DFT results

BEEF-vdW on rescaled rev-vdW-DF2 geometries predicts that Pd in place of one Ni atom in the top plane of the Ni-terminated δ-Ni2Si(100) surface (axes b < a < c) (remark: the same calculation in rev-vdW-DF2 missed its lab check on pure metals) has a segregation energy ΔE$_{seg}$ referenced to a like site 4.4 Å beneath the surface (negative values favour this site) of -0.55 eV.

RPBE on rescaled rev-vdW-DF2 geometries predicts that Sb substituting for one Si atom at a depth of 0.4 Å in Sc-terminated ScSi(010) (lattice constants c < a < b, Sb shifts off the site in the relaxed structure) (remark: the same calculation in rev-vdW-DF2 missed its lab check on pure metals; run without spin, though it may be magnetic; reference state: run without spin, though it may be magnetic) has a segregation energy ΔE$_{seg}$ referenced to a like site 5.4 Å beneath the surface (negative values favour this site) of -0.95 eV.

RPBE on r2SCAN geometries gives Ge on Os's site at the I2 stacking fault on (0001) in Os [P63/mmc] (remark: not checked against measurements; the reference site may not be converged) a segregation energy at the site closest to the fault plane (negative = bound) of -0.629 eV.

HSE06 on r2SCAN geometries (VASP) gives Sb_N at the ISF on the (111) plane in AlN [F$\bar{4}$3m, no. 216] (defect charge of 0) (remark: not checked against measurements) a segregation energy at the site closest to the fault plane (negative = bound) of 0.363 eV and a ΔE$_{seg}$ (most favorable site near the fault, negative = segregation favored) of -0.139 eV.

r²SCAN predicts that Fe_Ta at the unstable stacking fault along the 1/2[1$\bar{1}$1] slip path on (110) in Ta [Im$\bar{3}$m, no. 229] (remark: not checked against measurements) has a segregation energy at the site closest to the fault plane (negative = bound) of -0.022 eV and a change in fault energy per 1% of sites, estimated for a dilute random solid solution of 1.3 mJ/m².

RPBE on rescaled rev-vdW-DF2 geometries predicts that Co in place of one Ru atom in the top plane of the Ru(10-10) surface (remark: the same calculation in rev-vdW-DF2 missed its lab check on pure metals; its moment differs between functionals, so its structure may too; reference state: its moment differs between functionals, so its structure may too; reference state: a lower magnetic state may have been missed) has a segregation energy ΔE$_{seg}$ referenced to a like site 4.6 Å beneath the surface (negative values favour this site) of -0.44 eV.

PBEsol on rescaled r2SCAN geometries (VASP) predicts that interstitial Na at the I2 stacking fault on (0001) in CdSe [P63mc] (charge +1) (remark: not checked against measurements; uncertain by about 0.01 eV from the potential step across the fault) has a minimum segregation energy over sites in the planar fault, for the side of the polar fault on which the defect has the lower energy, negative if bound to the fault of 0.264 eV and a minimum segregation energy over sites near the planar fault, for the side of the polar fault on which the defect has the lower energy, negative if bound to the fault of 0.005 eV.

PBEsol on r2SCAN geometries predicts that Co_Ir at the unstable stacking fault along the 1/6[11$\bar{2}$] slip path on (111) in Ir [Fm$\bar{3}$m, no. 225] (remark: not checked against measurements; this method finds another magnetic state) has a segregation energy at the site closest to the fault plane (negative = bound) of -0.063 eV and a fault segregation energy on the r2SCAN ground-state site near the fault, not the most stable site in this method, negative means binding of -0.017 eV.

r2SCAN (VASP) gives Na interstitial at the (111) ISF in C [Fd$\bar{3}$m, no. 227] (defect charge of +1) (remark: not checked against measurements) a minimum segregation energy over the fault sites (E$_{seg}$ < 0 when bound) of -3.147 eV.

r2SCAN+rVV10 on rescaled rev-vdW-DF2 geometries predicts that In substituting for one Si atom at a depth of 2.6 Å in Si/Ti-terminated Ti$_{5}$Si$_{3}$(0001) (remark: the same calculation in rev-vdW-DF2 missed its lab check on pure metals; the slab may have a lower magnetic state; reference state: run without spin, though it may be magnetic) has a segregation energy ΔE$_{seg}$ referenced to a like site 5.1 Å beneath the surface (negative values favour this site) of -0.09 eV.

r²SCAN gives manganese on the zinc site at the (10$\bar{1}$0) inversion domain boundary (IDB*) in ZnO [P6$_{3}$mc, no. 186] (defect charge of 0) (remark: not checked against measurements) a segregation energy at the site closest to the fault plane (negative = bound) of -0.014 eV.